Q: What does HSE06 give for germanium incorporated on the gold sublattice (GeAu) in cubic intermetallic Au3Cu (Pm-3m, No. 221) (on 1 of 24 sublattice sites)?
A: The average DOS within approximately ±0.4 eV of the Fermi level is 0.253 states/eV per atom.